Simulation summary

We ran DFT (PBEsol) on InSc₂YN₄ (Cccm) and found that its ρ_calc is 5.915 g/cm3, its mean nearest-neighbour (NN) spacing is 2.256 Å, its a is 6.516 Å, its b is 9.247 Å and its unit-cell parameter c is 6.516 Å. We ran DFT (PBEsol) on MgLiAs (Pnma) and found that its ρ_calc is 3.005 g/cm3, its mean nearest-neighbour (NN) spacing is 2.640 Å, its a is 8.740 Å, its b is 4.348 Å, its unit-cell parameter c is 6.176 Å and its mean bond length between the As site and its 8 nearest neighbours is 2.673 Å.